DFT results

Task: estimate the vdW-DF2 result for ordered GaP0.6As0.4 in R3m (-1.5% biaxial strain in the (0001) plane).
Answer: V/N 23.5 A^3/atom